Calculated properties

* Ba4BiSe2 (I41/amd), I substituting for Se, 1 in 8: optB88-vdW (remark: doubtful: it includes the strain energy of another functional's geometry) ΔE_sub 1.0 eV
* triclinic SnPb2MgS4 (#2), Zn_{Mg}, 1 of 4 replaced: r²SCAN+SOC (remark: doubtful: the cells may differ in a second way, such as a distortion that only some of them made, so their differences needn't come from the stated change) ΔE_sub 1.6 eV